DFT results

Within r2SCAN+rVV10, one arsenic and one silicon atom with their lattice sites swapped in SiAs₄Se₈ in F4̄3m (charge: 0) is found to have a total energy change on exchanging the positions of two nearby atoms of 1.02 eV.

Within r2SCAN+rVV10, the (101) surface of ottemannite Sn2S3 in Pnma (ending in Sn over half a plane of S and 2 S) is found to have a lowest empty surface level below the bottom of the conduction band of 0.11 eV and a mean in-plane tensile surface stress of 0.3 N/m.

Within r2SCAN+rVV10, a (110) slab of ordered Hg₀.₅Cd₀.₅S in Pna2₁ (HgS-terminated, with CdS beneath, from the bulk band edges) is found to have an E_vac − E_CBM of 5.2 eV.

A defect pair of a H interstitial and a vacant P site in gallium(III) phosphide was studied in r²SCAN (remark: v_P–H_i can rearrange into a lower defect; v_P can rearrange into a lower defect), where its E_bind (energy cost of separating the pair) for Va_{P}⁺ + Hᵢ⁺ → (Va_{P}–Hᵢ)²⁺ equals 1.35 eV, its E_bind (energy cost of separating the pair) for Va_{P}⁻ + Hᵢ⁺ → (Va_{P}–Hᵢ)⁰ equals 2.01 eV and its E_bind (energy cost of separating the pair) for Va_{P}⁰ + Hᵢ⁻ → (Va_{P}–Hᵢ)⁻ equals 1.99 eV.

Within HSE, interstitial O in SnB4O7 in Pmn21 is found to have a (+/0) charge transition level above the VBM of 0.26 eV, a (+/0) charge transition level below the CBM of 4.54 eV, a (0/2−) charge transition level above the VBM of 2.56 eV and a (0/2−) charge transition level below the CBM of 2.23 eV.

Within r²SCAN, a (110) slab of RbSm(CO₃)₂ in C2/c (O-terminated, with Rb beneath) (remark: 4f levels left out) is found to have an offset of occupied surface levels above the VB edge of 0.64 eV and a mean in-plane tensile surface stress of 0.8 N/m.

A (010) slab of Ca₃In₂P₄ in Pnnm (Ca-terminated, with P beneath, from the bulk band edges) was studied in HSE, where its VBM depth below vacuum equals 3.4 eV.

N on Sb's site in TbPtSb in F-43m was studied in r2SCAN with HSE06 band edges (remark: 4f levels left out), where its (0/−) charge transition level above the VBM equals 0.24 eV and its (0/−) charge transition level below the CBM equals 0.58 eV.

A (010) slab of MgZn₂Se₃ in Cc (MgZnSe₂-terminated, with Zn₂Se₂ beneath) was studied in r²SCAN, where its surface energy per unit area equals 0.5 J/m2.

A defect pair of Zn substituting for In and Zn substituting for In in cubic indium(III) oxide was studied in r²SCAN, where its E_bind (energy cost of separating the pair) for Zn_{In}⁰ + Zn_{In}⁰ → (Zn_{In}–Zn_{In})⁰ equals 0.42 eV and its E_bind (energy cost of separating the pair) for Zn_{In}⁻ + Zn_{In}⁻ → (Zn_{In}–Zn_{In})²⁻ equals -0.37 eV.

N substituting for S in hafnium trisulfide in Cmcm (Wyckoff site 8g, x = 0.2, y = 0.91, z = 0.25, growth conditions minimizing the defect's E_form) was studied in r2SCAN+rVV10 with HSE06 band edges, where its defect formation energy at the valence band maximum (q = +1) equals 2.61 eV, its defect formation energy at the valence band maximum (q = 0) equals 2.64 eV and its defect formation energy at the valence band maximum (q = -1) equals 3.66 eV.

A (0001) slab of CoMoF₆ in R3̄ (terminated by 3 F, with Mo beneath and, on the other side, Co-terminated, with 3 F beneath) was studied in r2SCAN+U, where its mean surface energy γ equals 0.59 J/m2, its offset of occupied surface levels above the VB edge equals 0.59 eV and its mean surface stress (f_xx + f_yy)/2 (tension positive) equals -1.6 N/m.

Pm₂Ni₃OsGe₄ in P4̄m2 was studied in r²SCAN (remark: 4f levels left out), where its calculated fundamental gap including spin–orbit effects equals 0.00 eV.

A (101̄) slab of BiScS₃ in P2₁/m (S-terminated, with ScS beneath) was studied in r2SCAN+rVV10, where its mean in-plane tensile surface stress equals 0.5 N/m.

The (001) surface of La2ZnTiO6 in P21/c (ending in half a plane of La2O2 over 2 O, ZnTi, 2 O and La2O2, from the bulk band edges) was studied in r²SCAN, where its E_vac − E_CBM equals 1.9 eV.

Within r²SCAN, a randomly mixed alloy of Sc(NiₓPd₁₋ₓ)₂Sn (x = 0.75) in Fm3̄m is found to have a volume per atom of 16 A^3/atom.